With HSE06, we obtain for Zn₂Cu₄SiGeS₈ in C2, No. 5 (+1% uniaxial strain along [010]) an a-axis length of 7.522 angstrom, a lattice parameter b of 10.56 angstrom, a c of 7.529 angstrom, a density ρ of 4.120 g/cc, a mean NN distance of 2.241 angstrom and a shortest S nearest-neighbour distance of 2.148 angstrom. With BEEF-vdW, we obtain for SnVTa₂Se₈ in P3m1, No. 156 (-3% uniaxial strain along [11-20], other dimensions held) a net magnetization of 0.09 μ_B/atom.